Compound & System & Method & Remark & Minimum La(molecule)–H(inhibitor) distance [Å] & z(La, precursor) − z(top heavy atom, undisturbed layer) [Å] & net Bader charge of the adsorbed molecule [e] \\
\hline
TiN (100), bare & tris(cyclopentadienyl)lanthanum adsorbed on a full inhibitor layer of butanethiol (bound by BuSH → C4H9S* + ½ H2; 5.6 per nm²), 1.78 nm² supercell & r2SCAN+rVV10 & the reference layer relaxed to a lower form & 2.83 & 3.3 & 0.00 \\